{"formula": "cubic strontium fluoride", "xc": "hybrid DFT (HSE06)", "computed band gap [eV]": 9.0}
{"formula": "alumina", "sg": "P2/c", "xc": "DFT (r2SCAN)", "distance to the next valence band [eV]": 0.00}
{"formula": "lanthanum tetraphosphate", "sg": "C222_1", "xc": "r2SCAN shifted to the HSE06 gap", "refractive index at 589 nm (along a)": 1.58, "refractive index at 589 nm (along b)": 1.60, "refractive index at 589 nm (along c)": 1.61}
{"formula": "Mg3Ag12In", "sg": "P4/mmm", "xc": "DFT (r2SCAN)", "unscreened plasma energy of free electrons [eV]": 7.72, "least unscreened plasma energy over polarisations [eV]": 7.20, "lowest plasmon [eV]": 7.33, "plasmonic quality −ε1/ε2 at 633 nm": 4.9, "sunlight absorbed by an opaque piece [%]": 14, "daylight through a 10 nm film [%]": 51}
{"formula": "C23H22BrN3O3", "sg": "P1", "xc": "r2SCAN+rVV10", "computed band gap [eV]": 3.3}
{"formula": "Cs2SiTe2Se", "sg": "C2/m", "xc": "r2SCAN+rVV10 shifted to the HSE06 gap", "refractive index at 589 nm (along b)": 2.09, "refractive index at 589 nm (at 59° from c)": 2.30, "refractive index at 589 nm (at 23° from a)": 2.38}
{"formula": "C3H14FInN2O6P2", "sg": "P-1", "xc": "r2SCAN+rVV10", "mean Bader charge (F) [e]": -0.79}
{"formula": "Cu3Bi", "sg": "Pm-3m", "xc": "DFT (r2SCAN)", "mean Bader basin volume (Cu) [Å³]": 13.6, "mean Bader basin volume (Bi) [Å³]": 21.8}
{"formula": "LaNiAg2", "sg": "Cmcm", "xc": "DFT (r2SCAN)", "quadrupole coupling size (Ni) [MHz]": 31.5, "highest NQR line (Ni) [MHz]": 15.8, "field gradient Vzz (Ag) [×10²¹ V/m²]": 3.56, "field gradient's asymmetry (Ag)": 0.77}
{"formula": "WFe3Ir4", "sg": "C2/m", "case": "193Ir Mössbauer spectrum", "xc": "DFT (r2SCAN)", "mean isomer shift against Ir metal [mm/s]": 0.69}
{"formula": "ZnPtPuO6", "sg": "P-31c", "xc": "r2SCAN shifted to the HSE06 gap", "computed onset above band gap [eV]": 0.13, "onset of direct absorption at 10 per μm [eV]": 2.26, "direct absorption at 589 nm [per μm]": 0.00, "efficiency of an ideal solar cell 0.5 μm thick by direct absorption [%]": 15.4}
{"formula": "NiRhIr", "sg": "I4mm", "xc": "DFT (r2SCAN)", "unscreened plasma energy of free electrons [eV]": 7.60, "least unscreened plasma energy over polarisations [eV]": 7.45, "lowest plasmon [eV]": 23.72, "plasmonic quality −ε1/ε2 at 633 nm": 0.91, "sunlight absorbed by an opaque piece [%]": 20, "daylight through a 10 nm film [%]": 11}
{"formula": "MgAgGa", "sg": "I4mm", "xc": "DFT (r2SCAN)", "unscreened plasma energy of free electrons [eV]": 7.18, "least unscreened plasma energy over polarisations [eV]": 3.31, "lowest plasmon [eV]": 11.06, "plasmonic quality −ε1/ε2 at 633 nm": 0.36, "sunlight absorbed by an opaque piece [%]": 26, "daylight through a 10 nm film [%]": 16}
{"formula": "Cs3(BH4)(B12H12)", "sg": "P23", "xc": "DFT (r2SCAN)", "energy above hull [meV/atom]": 33, "cohesive energy [eV/atom]": 4.15, "density [g/cm³]": 1.94}
{"formula": "RbLiTiS3", "sg": "C2/c", "xc": "hybrid DFT (HSE06)", "computed least direct gap [eV]": 2.14, "computed band gap with spin-orbit coupling [eV]": 2.14}
{"formula": "C6H7NS", "sg": "Pc", "xc": "r2SCAN+rVV10", "mean Bader charge (C) [e]": 0.00, "mean Bader charge (H) [e]": 0.24, "mean Bader charge (N) [e]": -1.21, "mean Bader charge (S) [e]": -0.48}